Formula & Space group & Case & Method & Remark & Result \\
\hline
gamma-zirconium monohydride & P42/mmc, no. 131 & (101) facet & BEEF-vdW, on RPBE's structures & - & E_ads(O) from BEEF-vdW -3.55 eV \\
Sc5Sb4Te & Immm, no. 71 & (010) facet & BEEF-vdW, on RPBE's structures & - & E_ads(O) from BEEF-vdW -0.47 eV \\
Fe7Ga3 & C2/m, no. 12 & (510) facet & BEEF-vdW, on RPBE's structures & relaxed again to a b axis 9% longer than its try's & E_ads(O) from BEEF-vdW -0.46 eV \\
TbOs2 & P63/mmc, no. 194 & (10-12) facet & BEEF-vdW, on RPBE's structures & - & E_ads(O) from BEEF-vdW -1.72 eV; E_ads(N) from BEEF-vdW -1.74 eV; E_ads(N) − E_ads(O) (BEEF-vdW) -0.01 eV \\
La5PdSe4 & I4/m, no. 87 & (310) facet, slab: large & BEEF-vdW, on RPBE's structures & - & E_ads(O) from BEEF-vdW -1.92 eV; E_ads of CO (BEEF-vdW) -1.26 eV; ΔE_O* − ΔE_CO* (BEEF-vdW) -0.66 eV \\
Hf5OsSb2 & I4/mcm, no. 140 & (100) facet, slab: large & BEEF-vdW, on RPBE's structures & - & E_ads(O) from BEEF-vdW -3.14 eV \\
Ti3N2 & R-3c & (11-23) surface & BEEF-vdW, on RPBE's structures & - & E_ads(O) from BEEF-vdW -2.84 eV \\
MnPtZn2 & Pmmn, no. 59 & (001) facet & BEEF-vdW, on RPBE's structures & - & E_ads(O) from BEEF-vdW -0.29 eV; E_ads(N) from BEEF-vdW 0.67 eV; E_ads(N) − E_ads(O) (BEEF-vdW) 0.95 eV \\
MnFeGa2 & I4/mmm, no. 139 & (112) facet, slab: large & BEEF-vdW, on RPBE's structures & - & E_ads(O) from BEEF-vdW -0.26 eV \\
TmPd6Si4 & P-6m2, no. 187 & (0001) facet, slab: large & BEEF-vdW, on RPBE's structures & - & E_ads(O) from BEEF-vdW -1.32 eV \\
Hf6NiSb2 & P-62m, no. 189 & (10-10) facet, slab: large & BEEF-vdW, on RPBE's structures & - & E_ads(O) from BEEF-vdW -3.66 eV \\
D022 TaAl3 & I4/mmm & (112) surface & BEEF-vdW, on RPBE's structures & - & E_ads(O) from BEEF-vdW -1.89 eV \\
TiTa3B4 & Pmm2 & (001) surface & BEEF-vdW, on RPBE's structures & - & E_ads(O) from BEEF-vdW -2.32 eV \\
Ti2Si & P-62m, no. 189 & (11-21) facet & BEEF-vdW, on RPBE's structures & - & E_ads(O) from BEEF-vdW -3.67 eV \\
TcIr2 & Cmcm, no. 63 & (001) facet & BEEF-vdW, on RPBE's structures & - & E_ads(O) from BEEF-vdW -0.45 eV; E_ads of CO (BEEF-vdW) -1.76 eV; ΔE_O* − ΔE_CO* (BEEF-vdW) 1.32 eV \\
Ta4AlC3 & P63/mmc, no. 194 & (0001) facet, slab: large & BEEF-vdW, on RPBE's structures & - & E_ads(O) from BEEF-vdW -2.28 eV \\
MoP & P-6m2 & (10-11) surface & BEEF-vdW, on RPBE's structures & - & E_ads(O) from BEEF-vdW -0.88 eV; E_ads(N) from BEEF-vdW -0.35 eV; E_ads(N) − E_ads(O) (BEEF-vdW) 0.53 eV \\
YTl2 & Cmmm, no. 65 & (010) facet & BEEF-vdW, on RPBE's structures & - & E_ads(O) from BEEF-vdW -2.79 eV \\
Sc5HfC4 & C2/m & (100) surface & BEEF-vdW, on RPBE's structures & - & E_ads(O) from BEEF-vdW -3.91 eV \\